Simulation summary

According to DFT-r2SCAN, a (1 1 2) slab of Ca3Mg7Pt4 (No. 12) has a workfunction of 3.52 eV.